Calculated properties

When hexagonal LaIrCu (space group #187) is calculated with rSCAN, the computed band gap is 0.00 eV.